Calculated properties

Calculations on NiZr2O5 (#9) with the learned potential PET-OMATPES, at its own relaxed structure and not DFT's yield a volume in a learned potential, at its own relaxed structure of 10.98 Å³ per atom, a formation energy in a learned potential, at its own relaxed structures of -2.959 eV per atom and an energy above rivals in a learned potential, at its own relaxed structures of 122 meV per atom.
With r2SCAN meta-GGA, we obtain for CuGaMoO5 (#14) a magnetic moment of 0.00 μB per atom.
Calculations on NiVTe2 (#53) with DFT-LDA yield a magnetic moment of 0.00 μB per atom.
With r2SCAN meta-GGA, we obtain for Mn2Be (I4/mcm) a bulk modulus of 93 GPa.
With r2SCAN meta-GGA, we obtain for Zr2Mo3Si4 (#62) a formation energy of -0.73 eV per atom.
Calculations on Cs2Ni2Mo3O12 (P213) with r²SCAN+U yield a calculated least direct gap of 4.10 eV and a calculated band gap with spin-orbit coupling of 4.07 eV.
With r2SCAN meta-GGA, we obtain for Bi2IrO5 (#15) a density of 10.48 g/cm³, an energy above competing phases of 34 meV/atom, a cohesive energy of 4.37 eV/atom and a states at Fermi level of 0.21 per eV per atom.
Calculations on Fe2Al5Ge3 (Pmma) with r2SCAN meta-GGA yield a volume of 16.5 Å³ per atom.
Calculations on LiNi2O(PO4) (#9) with r²SCAN+U yield a largest altermagnetic splitting of 0.44 eV, a mean altermagnetic splitting of 0.081 eV and a lead of the best altermagnetic order over the best other of 0.1 meV per magnetic atom.
With r²SCAN, by a search for non-collinear orders, we obtain for Ba3SrSc2Os2O12 (Pn-3m) a net moment with spins free to turn of 0.00 μB per formula unit.
Calculations on Cu2MoO6 (P42/mnm) with r2SCAN meta-GGA yield a magnetic moment of 0.00 μB per atom.
With r²SCAN+U, we obtain for monoclinic V2O3 (remark: the magnetic order is undecided) a magnetic moment of 0.00 μB per atom.